r2SCAN+rVV10 gives CsAgI₂ (Cmcm, no. 63) a calculated band gap of 2.4 eV.
r²SCAN predicts that TiAl2Si (Pmma) has a magnetization M of 0.0 μB/atom.